free-standing (111) slab of polar orthorhombic (Pca21) ZrO2 with 5 cation layers, polar axis c, with 1 × (NH2⁻ added on the positive face and H⁺ added on the negative face) per 46 Å² cell by r2SCAN+rVV10 (remark: not checked against measurements) -> vertical distance from cation layer 1 to cation layer 2, counted from the surface with positive bound charge 2.982 angstrom, vertical distance from cation layer 2 to cation layer 3, counted from the surface with positive bound charge 2.957 angstrom, vertical distance from cation layer 3 to cation layer 4, counted from the surface with positive bound charge 2.968 angstrom, vertical distance from cation layer 4 to cation layer 5, counted from the surface with positive bound charge 2.954 angstrom